Simulation summary

| formula | space group | case | method | remark | result | experiment |
|---|---|---|---|---|---|---|
| Ga<sub>5</sub>P<sub>3</sub>NAs | No. 8 | - | PBE+D3(BJ) | doubtful: the gap is so narrow that the bands may be inverted | hole eff. mass (directional harmonic avg.) 0.092 m₀ | - |
| 4H-CdI2 | P63mc | sheet, 3 layers | PBE+D3(BJ) | - | hole eff. mass (directional harmonic avg.) 0.622 m₀ | - |
| Al<sub>4</sub>P<sub>2</sub>AsSb | No. 25 | - | PBEsol | - | hole eff. mass (directional harmonic avg.) 0.364 m₀; shear modulus (VRH average) 39.02 GPa; isotropic Young's modulus in the Voigt–Reuss–Hill (VRH) scheme 99.37 GPa; max. Γ phonon freq. (computed cell) 399.4 cm⁻¹; Poisson's ratio from the Hill-averaged bulk and shear moduli 0.273; Vickers hardness predicted by an empirical model 5.893 GPa | - |
| BiBr<sub>3</sub> | No. 12 | 2D sheet, 2 monolayers | r2SCAN+D3(BJ) | doubtful | hole eff. mass (directional harmonic avg.) 4.177 m₀ | - |
| Y2InGa3N6 | P31m | - | PBEsol | doubtful | hole eff. mass (directional harmonic avg.) 4.000 m₀ | - |
| NbTaSc<sub>2</sub>O<sub>8</sub> | No. 3 | - | RPBE | - | hole eff. mass (directional harmonic avg.) 2.622 m₀; ΔE<sub>mix</sub> vs. P2/c ScTaO<sub>4</sub> and P2/c ScNbO<sub>4</sub> -0.091 meV atom⁻¹ | - |
| Cd2SnSiO6 | R3 | - | AM05 | doubtful | hole eff. mass (directional harmonic avg.) 1.853 m₀ | - |
| B2TaNbO8 | I-4m2 | - | PBEsol | - | hole eff. mass (directional harmonic avg.) 1.811 m₀; ΔE<sub>mix</sub> vs. I41/amd BNbO<sub>4</sub> and I41/amd BTaO<sub>4</sub> 0.062 meV atom⁻¹ | - |
| Y2Sc2AlInN6 | P2/m | - | PBEsol | doubtful | hole eff. mass (directional harmonic avg.) 0.468 m₀ | - |
| InAlSc<sub>3</sub>N<sub>5</sub> | No. 10 | - | LDA | - | hole eff. mass (directional harmonic avg.) 0.460 m₀ | - |
| Sn<sub>4</sub>Pd<sub>4</sub>TiZr<sub>3</sub> | No. 215 | - | PBEsol | - | hole eff. mass (directional harmonic avg.) 0.666 m₀; shear modulus (VRH average) 59.15 GPa; isotropic Young's modulus in the Voigt–Reuss–Hill (VRH) scheme 154.4 GPa; max. Γ phonon freq. (computed cell) 221.0 cm⁻¹; ΔE<sub>mix</sub> vs. F-43m TiPdSn and F-43m ZrPdSn 9.030 meV atom⁻¹; Poisson's ratio from the Hill-averaged bulk and shear moduli 0.305 | - |
| InGaSe2 | R3m | - | revPBE+D3(BJ) | - | hole eff. mass (directional harmonic avg.) 0.139 m₀ | - |
| YScAlN3 | P3m1 | - | PBEsol | doubtful: the gap is so narrow that the bands may be inverted | hole eff. mass (directional harmonic avg.) 0.419 m₀ | - |
| Li<sub>4</sub>SSe | No. 166 | - | revTPSS | - | hole eff. mass (directional harmonic avg.) 0.648 m₀ | - |
| GaAlS<sub>3</sub> | No. 161 | - | LDA | - | hole eff. mass (directional harmonic avg.) 0.586 m₀; shear modulus (VRH average) 47.82 GPa; isotropic Young's modulus in the Voigt–Reuss–Hill (VRH) scheme 124.8 GPa; elastic tensor component C<sub>11</sub> 182.4 GPa; elastic tensor component C<sub>12</sub> 83.03 GPa; elastic tensor component C<sub>13</sub> 63.32 GPa | - |
| InTe | No. 194 | - | r2SCAN+rVV10 | - | hole eff. mass (directional harmonic avg.) 0.185 m₀ | InTe (tetragonal, I4/mcm): hole mass 0.26 m_e |
| In2Sc4AlN7 | Imm2 | - | PBE | - | hole eff. mass (directional harmonic avg.) 0.642 m₀ | - |
| Cd<sub>3</sub>ZnBa<sub>4</sub>O<sub>4</sub>Se<sub>4</sub> | No. 6 | - | PW91 | - | hole eff. mass (directional harmonic avg.) 0.421 m₀ | - |
| TiHf<sub>4</sub>S<sub>10</sub> | No. 12 | 2D sheet, 2 monolayers | PBE+D3(BJ) | - | hole eff. mass (directional harmonic avg.) 0.238 m₀ | - |
| Sc<sub>2</sub>Sn<sub>2</sub>Te<sub>5</sub> | No. 8 | - | revPBE | - | hole eff. mass (directional harmonic avg.) 0.218 m₀ | - |
| AlInO<sub>3</sub> | No. 12 | - | PBEsol | doubtful | hole eff. mass (directional harmonic avg.) 5.056 m₀ | - |
| In<sub>3</sub>AlO<sub>6</sub> | No. 146 | - | r2SCAN | - | hole eff. mass (directional harmonic avg.) 2.235 m₀ | - |
| alpha-GeSe | - | 2D sheet, 2 monolayers | LDA | doubtful | hole eff. mass (directional harmonic avg.) 0.217 m₀ | - |
| InGaS2 | Pmn21 | - | r2SCAN | - | hole eff. mass (directional harmonic avg.) 0.731 m₀ | - |